r2SCAN meta-GGA run on HfB2 [P6/mmm, #191], Fe dissolved, chemical potentials bounded by the elemental phases or spontaneous vacancy formation, competing compounds not considered (remark: this method missed its lab check; may not be converged with the cell's size; this route is in doubt) finished: equilibrium activation energy of diffusion by Hf vacancies, from its most stable site (Hf-rich) = 10.87 eV, equilibrium activation energy of diffusion by Hf vacancies, from its most stable site (B-rich) = 6.56 eV